Calculated properties

r²SCAN predicts that RuSn₃Zn₄P₁₆O₄₈ [P1, triclinic] has a shear modulus of 23 GPa and a Young's modulus of 59 GPa.